Task: estimate the SevenNet-l3i5 (machine-learned potential) result for TiTaGe2Si2 (F222).
Answer: frequency of the lowest Γ-point optical mode (negative values denote imaginary frequencies) 125.5 cm^-1

Task: estimate the DFT (LDA) result for a neutral vacancy on the Si sublattice (VSi) (site 1 of 2) in ordered Ge0.5Si2.5N4 (I-4) (simulation box of 28 atoms).
Answer: theoretical widest gap in the density of states around EF 2.772 eV and theoretical E_gap (HOMO-LUMO) 0.000 eV

Task: estimate the DFT-HSE06 result for a sheet of ordered AlSe0.5S0.5.
Answer: theoretical widest gap in the density of states around EF 2.844 eV and theoretical E_gap (HOMO-LUMO) 2.844 eV

Task: estimate the DFT-PBEsol result for Cs2HfS3 (P21/m).
Answer: atomic volume 28.5 Å³/atom

Q: What does DFT-PBEsol give for the (1 0 0) surface of TiTa (Cmmm) (film thickness 8.1 Å)?
A: The theoretical band-gap energy is 0.00 eV.

Q: What does HSE06@PBE give for the (0 1 0) surface of ordered Ga0.4Al0.6P (Cm) (film thickness 7.7 Å)?
A: The theoretical minimum direct band gap is 2.341 eV.

Task: estimate the DFT (LDA) result for Ta3NbV2N6 (P3).
Answer: theoretical band-gap energy 0.00 eV

Task: estimate the PET-OMat-S (machine-learned potential) result for the (0 1 0) surface of SnGe4STe4 (Cm) (film thickness 4.2 Å).
Answer: surface energy 0.17 J/m2